Calculated properties

Sr2AlAsO6 in Fm-3m by LDA → energy of formation -2.86 eV per atom
Ca2MoO5 in C2, P = 6 GPa by HSEsol → volume 13.7 Å³ per atom
CGe in C2/m by HISS → calculated smallest direct gap 2.384 eV
Zn3Cd in Pm-3m by WC (remark: doubtful) → mean Fermi velocity 13.10 10⁵ m/s
Ag2HgSnS4 in I-42m, +1% axial strain in the [001] direction by HISS → calculated smallest direct gap 1.558 eV, energy relative to the unstrained cell 0.260 meV/atom, uniaxial stress, positive in tension 0.343 GPa [measured: unstrained Ag2HgSnS4 (wurtzite-stannite, Pmn21): band gap 1.32 eV]
TaRuNiCu in Pmmm by HSE12 → density of states within about 0.2 eV of the Fermi level 0.117 states/eV per atom
Pd3In in Pm-3m by r2SCAN → volume 16.0 Å³ per atom
SnWS2Te2 in P3m1 by r²SCAN+rVV10 (remark: doubtful) → density of states within about 0.2 eV of the Fermi level 0.411 states/eV per atom
BeCd2ZnTe4 in R3m by PBEsol → elastic constant C13 30.65 GPa, elastic constant C33 92.08 GPa, elastic constant C44 16.30 GPa, Poisson's ratio (Hill average) 0.321, longitudinal speed of sound in a polycrystal 3.531 km/s, transverse speed of sound in a polycrystal 1.814 km/s
Hg3SnS2Te2 in P3m1, P = 6 GPa by PET-OMat-S (machine-learned potential) (remark: without LO-TO splitting) → top optical phonon 271 cm⁻¹
MgHgTeSe in Pmm2 by r2SCAN → volume 31.1 Å³ per atom
Pt2Au in P-3m1 by PET-OMAD-S (machine-learned potential) → volume 15.6 Å³ per atom
LaNi2B2C in I4/mmm by r²SCAN-L → density of states within about 0.2 eV of the Fermi level 0.383 states/eV per atom
Sr2PtTeO6 in C2/m by LDA → energy of formation -2.16 eV per atom
La6Sb3Se2S in C2/m, -1.5% axial strain in the [010] direction by r2SCAN (remark: without LO-TO splitting) → top optical phonon 194 cm⁻¹
MgV2I6 in C2/m by optPBE-vdW → energy of formation -1.01 eV per atom
RuNiAgAl2 in I4mm, +2.25% isotropic strain within the (001) plane by PBEsol → volume 13.7 Å³ per atom
BaSrCa3O5 in Cm by r²SCAN+D3(BJ) → mean electronic relative permittivity 3.649, long-wavelength refractive index (mean over directions) 1.910
Ca6S5Se in C2/m, -3% [100] uniaxial strain, lateral dimensions fixed by HSE06 → calculated smallest direct gap 3.856 eV
BaSrLuBiO6 in F-43m by PBEsol → mean electron mass 0.29 electron masses
B4P2AsSb in Amm2, P = 5 GPa by HSE06 → calculated band gap 1.25 eV
VPbO2 in R-3m, +3% [1-100] uniaxial strain, lateral dimensions fixed by PBEsol → mean distance to the nearest neighbour 2.149 Å, shortest distance from O to its first shell of neighbours 2.031 Å, longest distance from O to its first shell of neighbours 2.054 Å
Y2ScInN4 in Pmmm by DD-RSH-CAM → calculated smallest direct gap 1.696 eV
TiMoS3Se in P3m1 by r²SCAN+D3(BJ) → density of states within about 0.2 eV of the Fermi level 0.351 states/eV per atom